Calculated properties

| formula | space group | case | method | remark | result |
|---|---|---|---|---|---|
| tetragonal SmNi2Ge2 | #139 | - | HSE | doubtful: the run may have ended in a false, metastable or unconverged electronic or spin state | magnetic moment 1.47 μB per atom |
| trigonal LuPdSn | #157 | - | HSE03 | - | electronic density of states near the Fermi level (within about 0.4 eV) 0.338 states/eV per atom |
| trigonal SrCoO6At (11-20) | #149 | d_slab = 5.2 Å | PET-MAD-S 1.6 (machine-learned potential) | - | surface energy γ 0.80 J/m² |
| VW2TaS8 | P3m1 | neutral S vacancy (site 2 of 8), 36-atom cell | HSE06+D3(BJ) | doubtful | total spin moment ms of the cell 1.307 Bohr magnetons |
| tetragonal Ta3Nb4 | #139 | - | HSE | - | electronic density of states near the Fermi level (within about 0.2 eV) 1.200 states/eV per atom |
| cubic Y3PbC | #221 | germanium on the lead site, 1 out of 8 | LDA | - | electronic density of states near the Fermi level (within about 0.4 eV) 0.431 states/eV per atom |
| hexagonal Mg2Ni3P (10-10) | #194 | d_slab = 8.5 Å | BEEF-vdW | doubtful: it includes the strain energy of another functional's geometry | surface energy γ 1.50 J/m² |
| monoclinic MnRu3Ga2 | #10 | - | GGA-PBEsol | - | average volume per atom 13.1 Å^3/atom |
| CuInSi2O6 | R3 | Sb substituting for Si (site 1 of 2), 1 in 8 | HSE | doubtful: it includes the strain energy of another functional's geometry | ΔE_sub 6.25 eV |
| orthorhombic MnGaB (100) | #65 | d_slab = 8.4 Å | GGA-PBEsol | - | WF 4.53 eV |
| IrRh8 | I4/mmm | - | GGA-PBEsol | - | average volume per atom 13.6 Å^3/atom |
| orthorhombic Ta2RuCo5 | #65 | tungsten on the tantalum site, 1 out of 8 | r²SCAN+SOC | - | electronic density of states near the Fermi level (within about 0.4 eV) 0.890 states/eV per atom |